DFT results

According to r2SCAN+D4, BiScTe3 (space group C2/c, #15) has a formation energy from the elements of -0.82 eV per atom. According to r2SCANh, Mo2Si2O7 (space group C2/m) has a formation energy from the elements of -2.41 eV per atom. At the DFT (r2SCAN) level, Ti4ON4 (space group I4/mmm, #139) shows a formation energy from the elements of -2.06 eV per atom. At the r2SCAN+rVV10 level, GaAl4P5 (space group Imm2) shows a formation energy from the elements of -0.68 eV per atom. According to DFT-PBEsol, GaNbO4 (space group I41md, #109) has a formation energy from the elements of -2.34 eV per atom. At the r2SCAN+rVV10 level, La3SnO2 (space group I4/mmm, #139) shows a formation energy from the elements of -2.45 eV per atom. According to hybrid DFT (HSE06), K2MgGeO4 (space group Pca21, #29) has a formation energy from the elements of -2.06 eV per atom. According to r2SCAN+rVV10, AgMgBeAlTe4 (space group I-4, #82) has a formation energy from the elements of -0.56 eV per atom.